formula; symmetry; functional; density of states within about 0.2 eV of the Fermi energy [states/eV per atom]
Mg2HfZrRh2Ga2; P-4m2; PBEsol+SOC; 0.552